The (201) surface of Pt8Si2P in C2/m, no. 12 was studied in DFT-r2SCAN, where its adsorption energy of whole H2O in r2SCAN equals -0.66 eV. TiFeBiSrO6 in R3, no. 146 was studied in r2SCAN+U, where its shear modulus equals 66 GPa and its Young's modulus equals 167 GPa. La7ScInAl7O24 in P1 was studied in r2SCANh, where its volume equals 11.1 Å³ per atom. Within DFT-r2SCAN, NaGeN in P63mc is found to have a density of 4.30 g/cm³, an energy above competing phases of 61 meV/atom and a cohesive energy of 3.48 eV/atom. Within DFT (LDA), ZrIrSi in Pnma is found to have a shear modulus of 122 GPa and a Young's modulus of 310 GPa. SrNiSn4 in Cmcm was studied in DFT-r2SCAN, where its mean surface energy of the equilibrium shape equals 0.46 J/m², its share of the equilibrium shape on its main form of face equals 31 %, its flatness of the equilibrium shape equals 1.142, its elongation of the equilibrium shape equals 1.18, its sphericity of the equilibrium shape equals 0.93 and its formation energy of a 5 nm particle equals -0.213 eV per atom. Nd8Ag7NaCs16Br48 in Fm-3m, no. 225 was studied in HSEsol, where its formation energy equals -1.78 eV per atom. When As2Se3 (P21/c) is measured, the band gap is 1.8 eV. monoclinic As2Se3 in P21/c (start: r²SCAN) was studied in GW (G0W0@r2SCAN), where its computed band gap equals 2.20 eV. Within DFT-r2SCAN, TaHfB2 in Pmmn, no. 59 (spin-restricted) is found to have a density of 13.17 g/cm³, a cohesive energy of 7.49 eV/atom and a states at Fermi level of 0.459 per eV per atom. Ni12FeGe3 in Im-3m, no. 229 was studied in DFT-r2SCAN, where its volume equals 11.0 Å³ per atom. The (111) surface of AgBa6Na23 in Fm-3m, no. 225 was studied in DFT-r2SCAN, where its surface energy equals 0.26 J/m². MnBe15S16 in I-43m, no. 217 was studied in DFT-HSE06, where its computed band gap equals 3.56 eV.